First-principles data

Within DFT (r2SCAN), Nb3Mn (Immm) is found to have a plasma frequency of 4.46 eV, a r.m.s. Fermi speed of 3.66 ×10⁵ m/s, a resistivity–mean free path product (ρλ) of 9.95 ×10⁻¹⁶ Ω m², a lowest Drude plasma frequency of 3.58 eV, a largest principal plasma frequency of 5.50 eV and a product of bulk resistivity and mean free path (ρ_0λ) along the optimal axis of 6.89 ×10⁻¹⁶ Ω m².

Within DFT (r2SCAN), VCrAlC (P-6m2, #187) is found to have a plasma frequency of 2.23 eV, a r.m.s. Fermi speed of 2.33 ×10⁵ m/s, a resistivity–mean free path product (ρλ) of 25.3 ×10⁻¹⁶ Ω m², a lowest Drude plasma frequency of 0.93 eV, a largest principal plasma frequency of 2.65 eV and a product of bulk resistivity and mean free path (ρ_0λ) along the optimal axis of 18.3 ×10⁻¹⁶ Ω m².

Within r²SCAN+rVV10, KFeUSe3 (Cmcm, #63) is found to have a plasma frequency of 1.52 eV, a r.m.s. Fermi speed of 2.74 ×10⁵ m/s, a resistivity–mean free path product (ρλ) of 60.6 ×10⁻¹⁶ Ω m², a lowest Drude plasma frequency of 0.17 eV, a largest principal plasma frequency of 1.92 eV and a product of bulk resistivity and mean free path (ρ_0λ) along the optimal axis of 37.0 ×10⁻¹⁶ Ω m².

V2FeNi6 (C2/m, #12) was studied in DFT (r2SCAN), where its plasma frequency equals 2.99 eV, its r.m.s. Fermi speed equals 2.18 ×10⁵ m/s, its resistivity–mean free path product (ρλ) equals 13.7 ×10⁻¹⁶ Ω m², its lowest Drude plasma frequency equals 2.45 eV, its largest principal plasma frequency equals 3.27 eV and its product of bulk resistivity and mean free path (ρ_0λ) along the optimal axis equals 11.9 ×10⁻¹⁶ Ω m².